First-principles data

- La₈Ge₅As (I4̄), neutral C interstitial, 28-atom supercell: optB88-vdW density of electronic states g(E) within roughly 0.4 eV on either side of the Fermi level 0.620 states/eV per atom
- Sr₂Rh₂GeSi (P4mm): r2SCAN+rVV10 density of electronic states g(E) within roughly 0.4 eV on either side of the Fermi level 0.483 states/eV per atom